Computed values

- In11La5Ni6 (Cmmm), r2SCAN structure, axes c < a < b: DFT-PBEsol G/A (ballistic) across (001) 0.273 ×10¹⁵ S/m², G/A (ballistic) across (100) 0.130 ×10¹⁵ S/m², G/A (ballistic) across (010) 0.134 ×10¹⁵ S/m², G/A (ballistic) across (110) 0.134 ×10¹⁵ S/m², G/A (ballistic) across (101) 0.267 ×10¹⁵ S/m², G/A (ballistic) across (011) 0.268 ×10¹⁵ S/m²
- one Ti atom on free-standing monolayer 1H-WSe2 with two neighbouring Se vacancies in the upper face, at the transition state for passing through: r²SCAN+rVV10 (remark: the top is a crossing of two electronic states) height above the mid-plane of the sheet -2.37 Å, Bader charge of Ti 1.25 e, Hirshfeld moment on Ti 0.10 μ_B, M_tot 0 μ_B, shortest Ti-Se distance 2.33 Å, shortest Ti-W distance 2.58 Å